Task: estimate the r2SCAN+rVV10 result for wurtzite-type AlN with strontium substituted on 12.5% and titanium on 12.5% of the cation sites (σ = 0, single SQS configuration, Al36Sr6Ti6N48).
Answer: mean Born effective charge of Al (perpendicular to c) 2.65 e, mean Born effective charge of Al (along c) 2.76 e, mean Born effective charge of Ti (perpendicular to c) 3.41 e, mean Born effective charge of Ti (along c) 3.64 e, mean Born effective charge of Sr (perpendicular to c) 2.29 e and mean Born effective charge of Sr (along c) 2.33 e

Task: estimate the DLPNO-CCSD(T)/CBS//B3LYP-D4 plus ωB97M-V/SMD solvation result for the breaking of the Si-O bond in a cluster model of SiO2, Si(OSiH3)(OH)2-OH, on reaction with HF2⁻ in the aqueous phase (3 additional explicit water molecules, 1 M etchant, associative mechanism) (remark: this method missed its lab check).
Answer: Gibbs energy barrier at 25 °C (largest rise from the reactants or any minimum reached first) 56.0 kJ/mol and log10 of the Eyring rate per bond in s⁻¹ (25 °C, 1 mol/L of etchant) 3.0